zincblende magnesium sulfide by r2SCAN+rVV10, without spin-orbit coupling, over all directions => conduction-band effective mass 0.29 m₀
BaZnO2 in P3121 by r2SCAN, without spin-orbit coupling, over all directions => conduction-band effective mass 0.40 m₀